Simulation summary

We ran r²SCAN on the (001) surface of BaPd2Zn2 (space group I4/mmm) (remark: perhaps lowered by a distortion) and found that its surface energy per unit area is 0.88 J/m2.
We ran r²SCAN on Ni6SiB2 (space group Immm) and found that its shear elastic modulus is 88 GPa and its elastic modulus is 235 GPa.
We ran r2SCAN, from the elastic constants on Tb2Ta3Si4 (space group No. 14) and found that its longitudinal elastic wave velocity of the polycrystalline aggregate is 5.46 km s⁻¹, its polycrystalline transverse sound velocity is 3.26 km s⁻¹ and its Debye temperature (T_D) derived from the elastic tensor is 411 K.
When a (11-26)-oriented AgPbBr3 surface (space group No. 161) is calculated with r2SCAN+rVV10, the surface energy per unit area is 0.30 J/m2.
We ran r2SCAN+U on AgMn6(P3O10)(P2O7)2 (space group No. 11) and found that its shear elastic modulus is 38 GPa and its elastic modulus is 102 GPa.
We ran r²SCAN on a neutral missing N atom in Al2Ti5N3 (space group No. 166) and found that its change in net magnetic moment per vacancy is 0.00 μ_B.
When La12Mn3Al4Se28 (space group No. 1) is calculated with r²SCAN, the ρ is 5.53 g/cm3, the energy relative to competing phases is 10 meV per atom and the energy of cohesion is 4.89 eV/atom.
We ran r2SCAN+rVV10 on Ga2AlAsTe2Se (space group Cm) and found that its atomic volume is 27.2 A^3/atom.
When UVC2 (space group No. 166) is calculated with r²SCAN, the E_form is -0.36 eV/atom.
We ran r2SCAN+U on orthorhombic GdMnO3 and found that its magnetization M is 0.60 μB/atom.
When a (10-14)-oriented YZnSn surface (space group No. 194) is calculated with r²SCAN, the molecular CH4 adsorption energy (DFT, r2SCAN) is -0.27 eV.
We ran r²SCAN on a (110)-oriented DyNb2Ga4 surface (space group No. 139) (slab: large) and found that its r²SCAN adsorption energy of F is -1.758 eV.